First-principles data

- BaSnO3 in R-3: r2SCAN magnetization M 0.00 Bohr magnetons per atom